Simulation summary

PBEsol Born charges run on otherwise H-covered Si(110), cell's unreacted Si-H bonds (8, held in place) around the step Si2H6(g) → SiH3* + SiH3* (at two bonded surface atoms (bare Ge and bare Ge)), 1.3 nm² cell (remark: not checked against measurements; the product may have lower forms; rough, from few k-points) finished: integrated molar absorption coefficient summed over their IR stretching bands (after the step, field normal to the surface) = 41 km/mol